With r²SCAN+U, we obtain for AmCeO₇Zr₂ (Imma, No. 74) a μ_0M_s of 0.53 T. Calculations on Ag₂Br₆CuPb (P1, No. 1) with r²SCAN+rVV10 yield a μ_0M_s of 0.041 T and a spin polarisation P(EF) of -58 %. Calculations on Cl₆CsPaTl (P-31c, No. 163) with r²SCAN+rVV10 yield a μ_0M_s of 0.037 T. Calculations on MnNbTe₄ (P2/m, No. 10) with r²SCAN+rVV10 yield a μ_0M_s of 0.29 T and a spin polarisation P(EF) of 61 %. With r²SCAN+U, we obtain for CoO₆PtRu (P-31c, No. 163) a μ_0M_s of 0.051 T and a spin polarisation P(EF) of 4 %. With r²SCAN, we obtain for CoEuGe₂Mn (I-4m2, No. 119) a μ_0M_s of 1.18 T and a spin polarisation P(EF) of 56 %. Calculations on Al₂Ca₅In (I4/mcm, No. 140) with r²SCAN yield a μ_0M_s of 0.008 T and a spin polarisation P(EF) of 12 %. Calculations on NbSe₁₀Ta₄ (R3m, No. 160) with r²SCAN+rVV10 yield a μ_0M_s of 0.14 T and a spin polarisation P(EF) of -46 %. With r²SCAN+U, we obtain for CoF₆FrV (C2/m, No. 12) a μ_0M_s of 0.081 T. With r²SCAN, we obtain for NiRh₂Zr (P4/mmm, No. 123) a μ_0M_s of 0.20 T and a spin polarisation P(EF) of -12 %. With r²SCAN, we obtain for V12FeGa3 (Pmmm) a μ_0M_s of 0.12 T and a spin polarisation P(EF) of -12 %. Calculations on Ge₂La₆Mg (Immm, No. 71) with r²SCAN yield a μ_0M_s of 0.038 T and a spin polarisation P(EF) of 2 %. Calculations on Ru₃Si₂V (P4/mmm, No. 123) with r²SCAN yield a μ_0M_s of 0.18 T and a spin polarisation P(EF) of 56 %. With r²SCAN, we obtain for Eu₅Pd₂ (C2/c, No. 15) a μ_0M_s of 1.93 T and a spin polarisation P(EF) of 43 %. Calculations on BrClPaSe₂ (P-1, No. 2) with r²SCAN+rVV10 yield a μ_0M_s of 0.077 T. With r²SCAN+rVV10, we obtain for RbAg7Br12 (Im-3) a μ_0M_s of 0.025 T and a spin polarisation P(EF) of 0.0 %. With r²SCAN+rVV10, we obtain for CsPuSe₃Zn (Cmcm, No. 63) a μ_0M_s of 0.32 T. With r²SCAN+rVV10, we obtain for CaPu₂Te₄ (I-42d, No. 122) a μ_0M_s of 0.55 T. Calculations on MgSc₆Y (P-6m2, No. 187) with r²SCAN yield a μ_0M_s of 0.30 T and a spin polarisation P(EF) of 11 %. Calculations on AlGaSr₄ (P4/mmm, No. 123) with r²SCAN yield a μ_0M_s of 0.002 T and a spin polarisation P(EF) of -4 %. Calculations on Fe4Rh4Pd5 (I4/m) with r²SCAN yield a μ_0M_s of 1.21 T and a spin polarisation P(EF) of -49 %. Calculations on Ca₃Mn₄O₁₂Y (Pm, No. 6) with r²SCAN+U yield a μ_0M_s of 0.72 T and a spin polarisation P(EF) of 100 %. With r²SCAN, we obtain for RhPt12Cu3 (P4/mmm) a μ_0M_s of 0.12 T and a spin polarisation P(EF) of -12 %. Calculations on FeCuSb6 (C2/m) with r²SCAN yield a μ_0M_s of 0.033 T and a spin polarisation P(EF) of 18 %. With r²SCAN, we obtain for TiV5Ru6 (Immm) a μ_0M_s of 0.27 T and a spin polarisation P(EF) of 66 %. With r²SCAN+U+rVV10, we obtain for Ag₄Cl₁₂CsMn₃ (R32, No. 155) a μ_0M_s of 0.31 T and a spin polarisation P(EF) of 100 %. With r²SCAN, we obtain for NaNp2F8 (C2/m) a μ_0M_s of 0.59 T and a spin polarisation P(EF) of 100 %. Calculations on Cs₄S₄U (I-42m, No. 121) with r²SCAN+rVV10 yield a μ_0M_s of 0.065 T. Calculations on Co₂HfZr (P4/mmm, No. 123) with r²SCAN yield a μ_0M_s of 0.35 T and a spin polarisation P(EF) of 56 %. With r²SCAN, we obtain for Fe3Rh4Sn (P4/mmm) a μ_0M_s of 0.40 T and a spin polarisation P(EF) of -38 %. Calculations on Cs₂Nb₃O₁₂U (R-3m, No. 166) with r²SCAN yield a μ_0M_s of 0.023 T and a spin polarisation P(EF) of -32 %. With r²SCAN+U, we obtain for K₂Np₃O₁₂Pt (R-3m, No. 166) a μ_0M_s of 0.037 T.